Computed values

| formula | space group | case | theory | remark | result |
|---|---|---|---|---|---|
| clean α-Al2O3(0001) | - | reaction Al* + 3 HCl(g) + NH3(g) → Al vacancy holding 3 H + AlCl3(NH3)(g) at a top Al atom (originally bonded to 3 O), 1.37 nm² cell | r2SCAN+rVV10 | not checked against measurements | overall reaction energy per atom removed -3.11 eV |
| β-Si3N4 | P63/m | C_Si–H_i center, net spin 1 μB at charge 0 and 0 μB at charge -1, in a metastable form at charge -1 | r2SCAN | one charge is never the lowest (negative U); it has rearranged away from the named sites | configuration coordinate displacement ΔQ for the 0/-1 transition 3.30 amu^½ Å; largest shift in atomic position between the relaxed 0 and -1 charge states 0.54 Å |
| InGaZnO4 (amorphous, low density, 4.75 g/cm³) | - | In atom (bonded to 6 O; to 5 O without the defect; 2.81 Å from the defect) at interstitial H (charge +1; as a hydroxyl; nearest metals Zn at 2.4 Å, Ga at 2.5 Å, Ga at 2.6 Å, In at 2.8 Å and In at 3.0 Å) | LAK on r2SCAN geometries | such values missed their lab check, which had only other elements; a learned potential made the glass; includes a lasting rearrangement of the glass | ¹¹⁵In nuclear quadrupole coupling constant (C_Q) 235 MHz |
| CH2C(C)C(CHC)CHCHCC* → CCHCCHCHCC* + CH2CC* on Ru(10-11) | - | - | RPBE//rev-vdW-DF2 | not checked against measurements | ΔE of reaction with adsorbates at infinite separation -0.43 eV |
| Si(100)-(2×1):H with one H per dimer atom | - | reaction Si-H* + HfCp(NMe2)3 → Si-NMe2* + HfH(C5H5)(NMe2)2 (HfCp(NMe2)3 = (cyclopentadienyl)tris(dimethylamido)hafnium), 1.18 nm² cell | optB88-vdW//r2SCAN+rVV10 | not checked against measurements | adsorbed-product state energy with respect to the isolated reactants -0.48 eV; ΔE_rxn (separated reactants → separated products) 0.32 eV; by-product desorption energy 0.80 eV |
| amorphous In-Ga-Zn oxide (In:Ga:Zn = 3:1:1) | - | O atom (bonded to 1 In and 2 Ga at 1.82 to 2.13 Å), defect-free, quenched sample 1 | r2SCAN | such values missed their lab check; a learned potential made the glass | ¹⁷O QCC (C_Q) 3.74 MHz; EFG asymmetry parameter η 0.54 |
| rutile (TiO2) | - | F_O, charge 0, spin 1/2, about Cs symmetry, nucleus: Ti with 6 O at 1.88 to 2.01 Å, 2.84 Å from the atom with the most spin | r2SCAN on HSE06 geometries | hardly checked against measurements for such a metal; much of the isotropic part may be the PAW potential's error; the orbital term is left out, and may be large; in a test radical the isotropic part was over 25% off the all-electron value | ⁴⁷Ti isotropic hyperfine coupling constant 1.72 MHz |
| model 2 of the SiO2/Si(001) interface | - | Si atom (bonded to 2 O at 1.60 to 1.62 Å, 1 N at 1.72 Å and 1 Si at 2.39 Å; bonded to the added N; 0.6 Å into the Si from the interface) at a regular Si-Si bond with added H and NH2 (charge 0; 0.4 Å into the Si from the interface) in a stack | PBEsol ΔSCF on HSE06 geometries | atoms' shifts narrowly missed their lab check; one small model of the interface; the frozen core made Si's shifts 12% too large in test molecules | ΔBE (Si 2p, same atom, with defect minus without) 0.36 eV; initial-state Si 2p binding energy shift relative to the same atom in the defect-free structure -0.03 eV; final-state component of the Si 2p CLS vs. the same atom in the defect-free cell 0.39 eV |